Simulation summary

MoS$_2$, PKA on the Mo sublattice, 2H, 6-fold S-coordinated PKA, 150 atoms, T = 0 K, r2SCAN+rVV10 lattice constants, PKA direction [-1 0.52 0.48 0.11] at 36° to a bond, impact parameter 0.9 Å on the Mo atom 3.0 Å ahead, one run, E$_{PKA}$ = 32.6 eV by r2SCAN molecular dynamics => t(E$_{pot}$,max) 124.4 fs, recoil atom displacement at peak potential energy 2.81 Å, closest approach between any two molybdenum atoms in the cell 1.76 Å, minimum Mo–S pair separation r$_{min}$ attained in the simulation box 1.84 Å, closest approach between any two sulfur atoms in the cell 1.77 Å
clean (010)-oriented NiSi surface (Pnma convention, b shorter than a and c), surface Ni atom (bonded to 4 Si, and to Zr of the adsorbate; level with the adsorbate-free surface's top heavy atom) beside intact adsorbed ZrCp(NMe2)3, adsorbed at an areal density of 0.44/nm² by r2SCAN+rVV10 (remark: the thin slab distorts; the surface is metastable, as it has a lower form; partly dissociated, with a bond stretched by over 18%) => min. Ni-Si bond distance 2.22 Å, distance from Ni to its farthest bonded Si neighbor 2.36 Å, substrate–adsorbate bond distance d(Ni–Zr) 3.22 Å
Co(0001) (clean surface), N atom (bonded to 3 C, and to Co of the surface) of intact adsorbed NMe3, adsorbed at an areal density of 1.19/nm² by PBEsol ΔSCF on r2SCAN+rVV10 geometries (remark: not checked against measurements) => core-level N 1s binding-energy shift (relative to N bonded to 3 C in gaseous NMe3, after adding the adsorbate-free surface's work function) 0.25 eV
the reaction N2H4* → NH2NH* + H* on Mo(321) precovered with 2.7 CH2CHCH2 per nm², 1.11 nm² cell by r2SCAN+rVV10//rev-vdW-DF2 (remark: the same calculation in rev-vdW-DF2 missed its lab check on clean surfaces' barriers; any barrier to entering the layer is left out) => E$_{TS}$ − E(gas-phase reactant) -1.00 eV
amorphous mixed oxide of indium, gallium and zinc in the atomic proportions 1:1:2, Ga atom (neighbours O at 1.84, 1.84, 1.88 and 1.90 Å; nearest metal In at 3.08 Å; 6.63 Å from the defect) at an O vacancy holding one H (charge 0; as H on metal; the missing O was bonded to 2 Ga and 1 Zn; nearest metals Ga at 1.5 Å, Zn at 2.0 Å, In at 3.0 Å, Zn at 3.2 Å and Zn at 3.3 Å) by DFT-r2SCAN (remark: a learned potential made the glass; this form is never the stable one in HSE06) => l = 0 component of the spin population in the atom's PAW augmentation sphere 0.008 electrons, p-projected spin density integrated over the atomic PAW sphere 0.006 electrons, atomic d spin population ρ$_d$ within the PAW radius 0.001 electrons
m-HfO$_2$, Ta incorporated on the Hf sublattice neighboring Lu incorporated on the Hf sublattice (TaHf–LuHf), charge +1, spin 1/2, about C1 symmetry, nucleus: Hf with 7 O at 2.03 to 2.29 Å, 2.14 Å from the atom with the most spin by PBEsol on HSE06 geometries => net spin within the atom's Voronoi cell -0.010 electrons
an extra Cl atom in amorphous Ta4N, in one cell, at the most stable site, with nearby atoms Ta 2.47, Ta 2.54, Ta 2.64, Ta 2.64, Ta 2.70 Å away, without zero-point energy by PBEsol on rescaled r2SCAN geometries (remark: not checked against measurements; a most stable site has a host atom moved to another place, and a lower one may have been missed; a learned potential made the glass) => lowest site solution energy per atom referenced to gaseous Cl$_2$ -0.34 eV
wurtzite GaN (P63mc), Mg on Ga's site next to Zn on Ga's site, charge -1, spin 1/2, about C1 symmetry, nucleus: Zn with 4 N at 1.99 to 2.06 Å, part of the defect, 2.06 Å from the atom with the most spin by r2SCAN on HSE06 geometries => ⁶⁷Zn electric quadrupole coupling e²qQ/h 24.7 MHz, net spin within the atom's Voronoi cell 0.046 electrons
reaction CoCp2* → Co(Cp)* + (Cp)* on Co/Si-terminated CoSi(100) precovered with 14.1 Si per nm², in-plane cell area 1.56 nm² by RPBE//rev-vdW-DF2 (remark: the clean surface's value is doubtful; DFT didn't follow the whole path; it binds differently on the clean surface) => TS energy shift, covered minus clean surface, gas-referenced 0.15 eV
interstitial H near the polar-face SiO$_2$/4H-SiC interfaces, model 3, SiO$_2$/4H-SiC(0001) Si-face interface 1, 5.0 Å into the amorphous SiO$_2$, neighbours 1 O at q = +1 and 1 Si at q = -1 by TASK (remark: one site in one model; the same calculation in HSE06 missed its lab check) => effective correlation energy U for defect charge q = 0 -0.68 eV
attack of two HF on the Si–O bond of Si(NH$_2$)(OH)$_2$–OSiH$_3$ (SiON cluster model) in water, associative route in 1 M pre-associated etchant with 3 extra explicit solvent waters by ωB97M-V/C-PCM//B3LYP-D4 (remark: this method missed its lab check) => relative Gibbs energy of the pre-reactive complex (25 °C, separated reactants as zero) -5.5 kJ mol⁻¹, ΔG‡(TS1) relative to separated reactants (Si–F formation + 2 H transfers, 25 °C) 16.2 kJ mol⁻¹, relative Gibbs energy of intermediate 1 (adduct, 25 °C, separated reactants = 0) -38.1 kJ mol⁻¹, Gibbs free energy change from the free reactants to the second transition state (formation of the Si–F bond and 3 hydrogen transfers) at 25 °C 9.9 kJ mol⁻¹, second-intermediate free energy referenced to the free reactants (adduct, 25 °C) -42.3 kJ mol⁻¹, ΔG(separated reactants → TS3) at 25 °C with 3 H transfers in TS3 -18.1 kJ mol⁻¹
F-43m GaP containing 7.7×10²⁰ cm⁻³ of Si_Ga defects (3.12% of Ga sites), regularly spaced neutral dopants, constrained to the pristine r2SCAN cell, no SO coupling by TASK on r2SCAN geometries (remark: not checked against measurements) => calculated band gap of the pristine host 2.371 eV
single P adatom on 1L-MoSe$_2$ by HSE06//r2SCAN+rVV10 (remark: the same calculation in r2SCAN+rVV10 missed its lab check on barriers) => lowest hopping diffusion barrier 0.472 eV
PtAl2 (Fm-3m), fluorite-type structure, in tension along [221], other stresses relaxed by DFT-r2SCAN (remark: past the first instability in r2SCAN) => transverse strain along [1-10] at 25% tensile strain -1.6 %, transverse strain along [1-10] at 27.5% tensile strain -2.4 %, transverse strain along [1-10] at 30% tensile strain -3.1 %, transverse strain along [1-10] at 32.5% tensile strain -4.1 %
monoclinic ZrO$_2$, H at an interstitial site neighboring Sc incorporated on the Zr sublattice (H$_{\mathrm{i}}$–Sc$_{\mathrm{Zr}}$), charge -1, spin 1/2, about C1 symmetry, nucleus: O with 4 Zr at 2.16 to 2.28 Å, 3.98 Å from the atom with the most spin by r2SCAN on HSE06 geometries (remark: this charge is never the stable one) => net spin within the atom's Voronoi cell 0.022 electrons
perovskite BaZrO$_3$ supercell of 8 formula units with 2 Ba replaced by Na and 1 O removed, lowest-energy configuration found, zero stress, Pmm2, pseudocubic axes a ≤ b ≤ c, single domain at 0 K, clamped strain by DFT-PBEsol (remark: the same calculation in r2SCAN+rVV10 missed its lab check; a very soft mode makes the permittivity uncertain along one axis; the cell is polar, so this may be a frozen ferroelectric's response) => average static dielectric constant 49.0, static dielectric constant along a 44.4, static κ along the b axis 52.8, ε$_c$(0) 49.7
H-loss step Si$_3$H$_8$* → SiH$_3$SiHSiH$_3$* + H* on the ScSi(010) slab (Sc/Si-terminated, bulk cell edges c < a < b) by optB88-vdW//rev-vdW-DF2 (remark: the same calculation in rev-vdW-DF2 missed its lab check; it probably has a faster way to split) => forward activation barrier from the adsorbed reactant 0.41 eV, E$_{TS}$ − E(gas-phase reactant) -1.81 eV
α-cristobalite SiO$_2$(101) with 4.9 Q³ silanols/nm², W atom (in F4W; bonded to 4 F, and to 2 O of the surface) of the adsorbed product of the step O-H* + O-WF5* → (O)2WF4* + HF (earlier: WF6 binds at O-H and loses F as HF), adsorbed at an areal density of 0.61/nm² by HSE06 ΔSCF on r2SCAN+rVV10 geometries (remark: its lab check passed, but had no case like this; its calibration, in a metal, may not carry over; the product may have lower forms; less sure, as electrons probably drifted into a level that the hole pulls down; functionals disagree widely; less sure for a transition metal in a compound) => W 4f7/2 core-level binding energy (CLBE, from the surface's pre-adsorption vacuum level, aligned to one measured peak) 44.15 eV
amorphous mixed oxide of indium, gallium and zinc in the atomic proportions 2:2:1, hydroxyl's H at interstitial H (charge +1) by HSE06 on r2SCAN geometries (remark: such values missed their lab check, which had only other elements; a learned potential made the glass; some sites include a lasting rearrangement of the glass) => ²H C_Q magnitude (mean of 33 sites) 0.233 MHz, minimum magnitude of the ²H quadrupolar coupling constant C_Q over 33 sites 0.124 MHz, upper end of the range of ²H C_Q magnitudes at 33 sites 0.300 MHz, standard deviation (1σ) of the magnitude of the ²H quadrupolar coupling constant C_Q over 33 sites 0.042 MHz
Ti silicate Ti-O scission by OH⁻ (TiF$_3$-OSi(OH)$_3$ cluster, aqueous phase), hydrolysis reaction, 3 additional explicit waters, etchant concentration 1 mol/L by ωB97M-V/SMD//B3LYP-D4 (remark: this method missed its lab check; the change with temperature is unreliable; the metal has fewer neighbors than in many solids, so may react far more easily than its film; the metal may hold too few waters; ωB97M-V's barriers on metals are below measured ones; forms with a further bridge, which can be much lower, were left out) => effective activation Gibbs energy at 80 °C (maximum rise above the lowest preceding minimum, reactants included) 25.7 kJ mol⁻¹, log10 of the pseudo-first-order Eyring rate constant per bond in s⁻¹ at 80 °C and 1 mol/L etchant 9.1
zincblende CdTe, Cd monovacancy (VCd), total magnetization (μB): 1 for q = -1, 0 for q = -2 by HSE06 + one-dimensional multiphonon theory (remark: one charge is never the lowest (negative U); other routes probably dominate; such values missed their lab check badly, and real capture can be far faster) => electron-capture cross section of the -1 charge state at room temperature, direct multiphonon process 9.9e-23 cm², electron-capture cross section of the -1 charge state at 450 K, direct multiphonon process 9.2e-21 cm², electron trapping coefficient at room temperature via direct multiphonon emission, trap charge state -1 prior to capture 3.7e-15 cm³/s, apparent activation energy for thermally activated electron capture, from σ$_n$(T) near 300 K, capture at charge -1 0.34 eV
gaseous MoO2Cl(OiPr), name: chloro(isopropoxo)dioxomolybdenum by binary-encounter-Bethe (BEB) theory on G0W0 levels//ωB97X-D3(BJ) (remark: not checked against measurements) => total cross section for ionization by electron impact at 12 eV 0.102 Å², total cross section for ionization by electron impact at 15 eV 1.69 Å², total cross section for ionization by electron impact at 20 eV 6.08 Å², total cross section for ionization by electron impact at 30 eV 12.6 Å², total cross section for ionization by electron impact at 50 eV 18.5 Å², total cross section for ionization by electron impact at 70 eV 20.1 Å²
In in place of one Al atom 2.9 Å below the Al-terminated NiAl(100) surface by BEEF-vdW on rescaled rev-vdW-DF2 geometries (remark: the same calculation in rev-vdW-DF2 missed its lab check on pure metals) => segregation energy E$_{seg}$ with respect to the same type of site at a depth of 5.7 Å (negative if this site is favoured) -0.19 eV
the reaction Al(CH3CH(CH2)CH3)2(CH3O)* → Al(CH3CH(CH2)CH3)2* + CH3O* on Al-terminated D023-ZrAl3(110) by rev-vdW-DF2 (remark: this method puts whole depositions too far uphill) => Δ$_r$E for separately adsorbed species 0.07 eV
zincblende SiGe, Ga incorporated on the Si sublattice neighboring Ga incorporated on the Si sublattice (GaSi–GaSi), an ordered alloy, charge -1, spin 1/2, about C2v symmetry, nucleus: Si with 4 Ge at 2.40 Å, 9.92 Å from the atom with the most spin, mean of 2 alike by r2SCAN on HSE06 geometries (remark: the cell is far too small for this state) => net spin within the atom's Voronoi cell 0.011 electrons
Ta2N (P-31m), Br migration by the interstitial mechanism, at the highest saddle for diffusion in three dimensions, Br next to 5 Ta and 3 N, host Ta displaced off the lattice sites by DFT-r2SCAN => shortest Br-Ta interatomic distance 2.35 Å, shortest Br-N interatomic distance 2.39 Å, distance from Br to the nearest ideal Ta lattice site (vacant) 1.73 Å, bromine hopping distance 3.63 Å
a Si dangling bond (backed by three Si) with added O near the interface of Si2N2O on Si(001), 1.0 Å into the Si from interface 2 by DFT-HSE06 (remark: one site in one model; the site was built around H, so may be tight; a lower structure may be missing; the passivant also bonds to other atoms; not checked against measurements) => detachment energy of oxygen as a free atom, with the charge state staying at -1 6.71 eV, binding energy relative to an isolated O atom with the Fermi level at the Si valence band maximum (positive = bound) 5.79 eV, oxygen binding energy referenced to the free atom for a Fermi level in the middle of the silicon band gap (positive when bound) 6.35 eV, binding energy E$_b$ with respect to a free O atom (E$_F$ at the Si CBM, E$_b$ > 0 if bound) 6.71 eV
amorphous Ga-Zn oxide (Ga:Zn = 2:1), Zn atom (bonded to 4 O; 3.79 Å from the defect) at an O vacancy (charge +2; the missing O was bonded to 2 Ga and 1 Zn; nearest metals Ga at 1.9 Å, Ga at 2.0 Å, Zn at 2.0 Å, Zn at 3.2 Å and Ga at 3.3 Å) by LAK on r2SCAN geometries (remark: such values missed their lab check; a learned potential made the glass; includes a lasting rearrangement of the glass) => zinc-67 quadrupolar coupling C_Q -17.7 MHz
amorphous mixed oxide of indium, gallium and zinc in the atomic proportions 1:3:6, Ga atom (bonded to 4 O; 3.77 Å from the defect) at an O vacancy with one H 2.9 Å away (charge -1; as H on metal; the missing O was bonded to 1 Ga and 2 Zn; the metals nearest to the vacant site are Ga at 1.5 Å, Zn at 1.7 Å, Zn at 1.8 Å, Zn at 2.7 Å and Ga at 3.3 Å) by DFT-r2SCAN (remark: not checked against measurements; a learned potential made the glass; metals trap two of the electrons, and in HSE06 such forms are almost never as stable as charge +1; without the cell's charged background, about 0.2 eV higher per unit of positive charge; with the core hole its sign may differ) => initial-state Ga 1s core-level binding energy shift relative to the Ga average in the defect-free film -0.19 eV, initial-state Ga 1s core-level binding energy shift relative to the same atom in the defect-free structure -0.24 eV
Co$_2$Si (Pnma, orthorhombic), antisite mixing between the sublattices, degree of long-range order 0.74 on a scale from 0 (random) to 1 (ordered), ferromagnetic initial guess by r2SCAN on PBEsol geometries (remark: any ferromagnetism of this host is weak, and may not be real; this functional tends to overestimate metals' moments) => mean absolute value of the on-site magnetic moments m$_i$ 0.65 Bohr magnetons, maximum absolute atomic magnetic moment 2.08 Bohr magnetons
O-vacancy–F complex near the interface of non-crystalline Al$_2$O$_3$ on SnO(001), z = 1.1 Å into amorphous Al$_2$O$_3$, with z = 0 at interface 1 by HSE06+D3(BJ) (remark: one site in one model; not checked against measurements) => passivation reaction energy relative to F$_2$ molecules, with the Fermi level at SnO midgap (negative if exothermic) -5.85 eV, passivation energy E$_{pass}$ (HF in, 1/2 H$_2$ out, negative = exothermic) at midgap Fermi level of SnO -2.94 eV
ZnInGaO4 (R3m), B on In's site, ordered model, charge +3, 1 unpaired electron, B relaxed off the site by DFT-HSE06 => minimum boron–oxygen separation within the combined coordination environment of B and its starting site 1.49 Å, longitudinal spring constant between boron and its nearest oxygen atom among the neighbors of its relaxed and initial positions 8.7 eV/Å², d(B–O) for the 2nd closest O neighboring B or its starting site 1.50 Å, longitudinal force constant between B and the 2nd nearest of the O atoms neighboring it or its starting site 7.6 eV/Å², boron–oxygen separation (3rd closest O atom neighbouring B or its initial position) 1.50 Å, longitudinal spring constant between boron and its 3rd nearest oxygen atom among the neighbors of its relaxed and initial positions 8.1 eV/Å²